First-principles data

compound	symmetry	system	functional	remark	result
tetragonal rutile tin(IV) oxide	-	substitutional Co impurity at the Sn site (Co_Sn), charge 0, spin 1/2, about D2h symmetry, nucleus: Sn with 6 O at 2.06 to 2.07 Å, 5.74 Å from the atom with the most spin, mean of 8 alike	PBEsol on HSE06 geometries	the isotropic part lacks core polarization	isotropic ¹¹⁹Sn hyperfine coupling a -0.09 MHz; axial ¹¹⁹Sn hyperfine coupling b (A∥ = a + 2b) -0.11 MHz
polar orthorhombic (Pca21) Hf0.5Zr0.5O2 with La on 12.5% of the cation sites and compensating vacancies on 3.12% of the O sites	-	clamped to the polar phase's (001) plane at 0% biaxial strain, in its own lowest orientation, one quasi-random Hf14Zr14La4O62 cell	r2SCAN+rVV10	-	volume per cation site 34.87 Å³; mean in-plane stress (positive if tensile) -0.1 GPa
Sn-doped GaP (F-43m, 6.25% of Ga sites substituted, 1.5×10²¹ cm⁻³)	-	periodic array of neutral dopants, at the undoped r2SCAN lattice, no spin-orbit coupling	TASK on r2SCAN geometries	the same calculation in HSE06 missed its lab check	computed change in the band gap (undoped host with as many electrons in jellium) -0.051 eV
ScF3(100) (5-fold-coordinated site)	-	reaction Sc(THF)* + THF(g) → Sc(THF)2* at a top Sc atom (originally bonded to 5 F), 1.62 nm² cell	RPBE//r2SCAN+rVV10	not checked against measurements; a state may be metastable; includes a rearrangement of the surface	reaction energy of the ligand's uptake 1.68 eV
alpha-Al2O3	R-3c	Hf on Al's site next to La on Al's site, in its lowest form at each charge	r2SCAN meta-GGA	not checked against measurements	relaxation volume (charge -1, Fermi level at the valence band top) 33.6 Å³; relaxation volume (charge -1, Fermi level at the conduction band bottom) 25.7 Å³
reaction Ru(MeCp)2* → Ru(cyclo[C(CH2)CHCHCHCH])(MeCp)* + H* on Ru(0001) precovered with 7.5 CO per nm²	-	1.59 nm² cell	RPBE//rev-vdW-DF2	the reactant is unbound in this method, so this means little	activation barrier from the adsorbed reactant 0.47 eV
amorphous InGaZnO_x (In/Ga/Zn molar ratio 3/1/2)	-	Zn atom (bonded to 4 O; 3.68 Å from the defect) at interstitial H (charge +1; as a hydroxyl; nearest metals Zn at 2.4 Å, In at 2.5 Å, Zn at 2.7 Å, In at 2.8 Å and Ga at 2.8 Å)	HSE06 on r2SCAN geometries	such values missed their lab check; a learned potential made the glass	quadrupole coupling C_Q of ⁶⁷Zn -15.8 MHz
reaction Cu(hfac)2(g) + 2 Zn(C2H5)2(g) → Cu(s) + 2 Zn(C2H5)(hfac)(g) + C2H4(g) + C2H6(g)	-	hfac: hexafluoroacetylacetonate	optB88-vdW//rev-vdW-DF2	this method missed its lab check, putting depositions too far uphill	electronic reaction energy -2.43 eV; reaction free energy with each gas at 1 bar (200 °C) -3.18 eV; reaction free energy with each gas at 1 bar (300 °C) -3.34 eV; reaction free energy with each gas at 1 bar (400 °C) -3.49 eV
zinc-blende GaAs	F-43m	Ga on As's site next to Si on As's site, charge +1, spin 1, about Cs symmetry, nucleus: Ga with 3 As at 2.43 to 2.46 Å and 1 Ga at 2.58 Å, 2.58 Å from the atom with the most spin	PBEsol on HSE06 geometries	the ground state is unsure; a mean over unlike nuclei or directions; not a gapped ground state in this method; the isotropic part lacks core polarization	isotropic ⁶⁹Ga hyperfine coupling a 57.7 MHz; axial ⁶⁹Ga hyperfine coupling b (A∥ = a + 2b) 16.6 MHz
amorphous In-Zn-O with In:Zn = 1:2	-	In atom (bonded to 5 O; 3.57 Å from the defect) at interstitial H (charge -1; as H on metal; nearest metals In at 1.9 Å, In at 2.0 Å, Zn at 2.8 Å, In at 2.9 Å and Zn at 3.1 Å)	HSE06 on r2SCAN geometries	such values missed their lab check, which had only other elements; a learned potential made the glass; usually not the lowest form at this charge	quadrupole coupling C_Q of ¹¹⁵In 192 MHz
antipolar Pbca phase of ZrO2 with In substituted on 6.25% of the cation sites and 1.56% of the O sites vacant for charge compensation	-	clamped to the polar phase's (111) plane at +2% biaxial strain, in its own lowest orientation, one quasi-random Zr30In2O63 cell	DFT-LDA	not checked against measurements	energy relative to the polar Pca21 film -2.9 meV per formula unit
the first transition state in the aqueous cleavage of the Si-H bond of Si-H on the dimer of a nine-atom cage cut from Si(100) and capped with H (a cluster model of silicon) by F⁻ with NH4⁺	-	3 further explicit waters, etchant at 1 mol/L, its parts already together, associative path; at this point: Si-F forms	ωB97M-V/SMD//B3LYP-D4	-	Si-H Wiberg bond order (bond to the leaving group) 0.93; intrinsic atomic orbital charge on the central Si 0.26 e; intrinsic atomic orbital charge on the leaving H -0.11 e; Si-F Wiberg bond order (forming bond) 0.14
Ir(cod)Cp adsorbed on Ir(211) precovered with 7.7 CO per nm²	-	1.82 nm² cell, cod: 1,5-cyclooctadiene	rev-vdW-DF2	this method missed its lab check on clean surfaces; it binds differently on the clean surface	change in adsorption energy from the clean surface (positive if weaker) 2.31 eV
(101)-oriented alpha-cristobalite SiO2 with 4.9 Q3 Si-OH surface sites per nm²	-	band of the antisymmetric C-H stretch of CH3 bonded to Ga (4 modes per cell) at the reacting site after the step Hf-O-H* + GaMe3 → Hf-O-GaMe2* + CH4 (earlier: HfCl4 binds at O-H and loses Cl as HCl, then H2O replaces the grafted group's Cl with OH, releasing HCl (three times)), 1.6 nm² cell	rev-vdW-DF2	such values missed their lab check in r2SCAN+rVV10; the product may have lower forms	harmonic wavenumber (intensity-weighted mean) 3029 cm-1
amorphous Ga-Zn-O with Ga:Zn = 5:1	-	Ga atom (bonded to 4 O; 3.82 Å from the defect) at an O vacancy holding two H (charge 0; as two H on metals; the missing O was bonded to 2 Ga and 1 Zn; nearest metals Ga at 1.7 Å, Ga at 1.9 Å, Zn at 2.0 Å, Ga at 3.0 Å and Ga at 3.2 Å)	r2SCAN meta-GGA	not checked against measurements; a learned potential made the glass; with the core hole its sign may differ	initial-state Ga 1s binding-energy shift (relative to its element's mean in the defect-free film) -0.34 eV; initial-state Ga 1s binding-energy shift (relative to the same atom without the defect) -0.07 eV
amorphous In-Ga oxide (In:Ga = 1:1)	-	Ga atom (bonded to 4 O at 1.83 to 1.88 Å) (the lower in coupling of 2 such), defect-free, quenched sample 6	r2SCAN with semicore states	such values missed their lab check; a learned potential made the glass	quadrupole coupling C_Q of ⁷¹Ga 23.8 MHz
Cu2Al3	#164	free-standing [0001] nanowire (d = 0.86 nm), 20 atoms per repeat, as Al12Cu8, 300 K, current along the wire	PBEsol on rescaled r2SCAN geometries	not checked against measurements; very sensitive to the Fermi level	ballistic conductance 2.91 G₀; ballistic conductance per cross-sectional area 0.388 ×10¹⁵ S/m²; ratio to the bulk's ballistic conductance per area 0.678; ratio to the bulk's conductivity (at the same constant relaxation time) 0.411
amorphous In-Ga-Zn oxide (In:Ga:Zn = 2:1:3)	-	In atom (bonded to 6 O; to 5 O without the defect; 3.62 Å from the defect) at interstitial H (charge -1; as H on metal; nearest metals Zn at 1.7 Å, In at 1.9 Å, Zn at 2.9 Å, Zn at 3.4 Å and Ga at 3.5 Å)	r2SCAN meta-GGA	such values missed their lab check, which had only other elements; a learned potential made the glass; usually not the lowest form at this charge; includes a lasting rearrangement of the glass	quadrupole coupling C_Q of ¹¹⁵In -220 MHz; field-gradient asymmetry η 0.82
trimolybdenum silicide (Mo3Si)	#223	substitutional Be impurity at the Mo site (Be_Mo)	PBEsol on r2SCAN geometries	not checked against measurements	solution energy (against bulk Be and bulk Mo) 1.47 eV
hafnium(IV) oxide (HfO2)	#29	N-F pair (N_O–F_O), charge +1, spin 1/2, on the O site with 3 Hf at a mean 2.10 Å and the O site with 3 Hf at a mean 2.10 Å, about C1 symmetry, nucleus: Hf with 5 O at 2.03 to 2.20 Å, 1 N at 2.16 Å and 1 F at 2.34 Å, 2.16 Å from the atom with the most spin	PBEsol on HSE06 geometries	the electron may be partly the host's own	net spin on the atom (in its Voronoi cell) -0.006 electrons
4H-carborundum	#186	Ti-Cl pair (Ti_Si–Cl_C), 4H polytype, charge +1, spin 1, on the quasi-cubic site of C and the quasi-cubic site of Si, about Cs symmetry, nucleus: Ti with 4 C at 1.96 to 2.38 Å, 1 Cl at 2.41 Å and 1 Si at 2.63 Å, part of the defect and with the most spin	DD-PBE0 on HSE06 geometries	transition-metal guests' couplings missed their lab check; the ground state is unsure; much of the isotropic part may be the PAW potential's error; the orbital term is left out, and may be large	isotropic ⁴⁷Ti hyperfine coupling a 15.9 MHz
nickel monogermanide (NiGe)	#62	MnP-type structure, axes b < a < c, in tension along [010], other stresses relaxed	GGA-PBEsol	-	true tensile stress (at 15% tensile strain) 13.4 GPa; true tensile stress (at 15.9% tensile strain) 13.6 GPa; true tensile stress (at 16.2% tensile strain) 13.5 GPa; true tensile stress (at 16.9% tensile strain) 13.2 GPa; true tensile stress (at 17.5% tensile strain) 12.2 GPa
Ni3Si	Pm-3m	Ag migration by the vacancy mechanism, on Ni's site, paired with a vacancy of Ni	PBEsol on r2SCAN geometries	not checked against measurements; an upper bound; activation energies built on it missed their lab check	migration barrier (in all three dimensions) 1.26 eV; top of the highest hop in which the guest moves (above the lowest guest-vacancy pair) 0.53 eV
hafnon (hafnium(IV) silicate)	-	substitutional Ge impurity at the Hf site (Ge_Hf), charge +1, spin 1/2, about C1 symmetry, nucleus: Si with 4 O at 1.57 to 1.67 Å, 1.67 Å from the atom with the most spin	r2SCAN on HSE06 geometries	the isotropic part lacks core polarization	isotropic ²⁹Si hyperfine coupling a 27.4 MHz; axial ²⁹Si hyperfine coupling b (A∥ = a + 2b) -0.40 MHz